DFT results

PBEsol predicts that the band of the rock of CH3 bonded to C (the highest in wavenumber of 5 such; one mode per cell) at the reacting site after the step O-HfCl3* + tBuOH → O-HfCl2(OtBu)* + HCl (earlier: HfCl4 binds at O-H and loses Cl as HCl) on hydroxylated α-cristobalite SiO2(101) (single silanols, 4.9 OH/nm²) (cell area 1.6 nm²) (remark: not checked against measurements; the product may have lower forms) has an absolute IR intensity A per cell (E-field perpendicular to the surface) of 10 km/mol.